compound & system & theory & interatomic distance of the newly created As-Ge bond in the reaction product [Å] & interatomic distance of the newly created H-Ge bond in the reaction product [Å] \\
\hline
clean Ge(111)-2×2 with adatoms & reaction AsH2C(CH3)3(g) → AsHC(CH3)3* + H* (dissociative adsorption; AsHC(CH3)3 goes to the Ge rest atom and H to the Ge adatom) at an adatom and the nearest rest atom (bare Ge and bare Ge), 1.66 nm² cell & r2SCAN+rVV10 & 2.45 & 1.55 \\